{"formula": "rubidium iron molybdate (RbFeMo2O8)", "sg": "P-3", "case": "(10-10) surface plane, 14.8 Å thick film", "xc": "DFT-r2SCAN", "remark": "not the ground state", "net magnetic moment [μB per atom]": 0.4}
{"formula": "RuTlF6(11-20) slab", "sg": "R-3m", "case": "7.7 Å thick film", "xc": "DFT-PBEsol", "net magnetic moment [μB per atom]": 0.4}
{"formula": "Co2Ru4Ge2Si", "sg": "Amm2", "xc": "DFT-HSE06", "remark": "doubtful: the cell isn't fully relaxed", "net magnetic moment [μB per atom]": 0.7}
{"formula": "Ni7Cu3", "sg": "C2/m", "xc": "DFT-r2SCAN", "net magnetic moment [μB per atom]": 0.4, "observed": "Cu0.3Ni0.7 (alloy): saturation moment per atom 0.17 μB (150 K, 23.4 nm thick film, at 4.5 kOe, polarized neutron reflectometry)"}
{"formula": "MnAlSi", "sg": "P4/nmm", "case": "(001) surface, 22.8 Å film", "xc": "DFT-PBEsol", "net magnetic moment [μB per atom]": 0.5}
{"formula": "ordered AmAs0.25P0.75", "sg": "Pm-3m", "xc": "DFT-HSE06", "net magnetic moment [μB per atom]": 3.0}
{"formula": "monoclinic cobalt metagermanate", "xc": "r2SCAN+rVV10", "net magnetic moment [μB per atom]": 0.6}
{"formula": "MnNiSe2(10-10) slab", "sg": "P-3m1", "case": "12.6 Å thick film", "xc": "DFT-r2SCAN", "net magnetic moment [μB per atom]": 1.6}